Computed values

We ran r²SCAN on an interstitial O2 molecule in amorphous In-Ga-Zn oxide (In:Ga:Zn = 3:1:1) (at a site beside a void where it rests at charge 0 as a triplet O2 molecule, with O bonded to In at 2.59 Å, and O bonded to no metal) (remark: a learned potential made the glass; not checked against measurements, and a related check on crystals missed; one site in one model; includes a lasting rearrangement of the glass; in a larger cell the conduction band may take its electrons) and found that its (-/2-) double acceptor level below the conduction band is 0.02 eV.